We ran DFT-PBE on Y3Ga2N5 [R-3m] and found that its crystal density is 6.183 g/cm^3, its mean nearest-neighbour distance is 2.323 Å, its unit-cell edge length a is 3.334 Å, its c is 39.85 Å and its average of the 6 shortest interatomic distances from the Y site is 2.394 Å.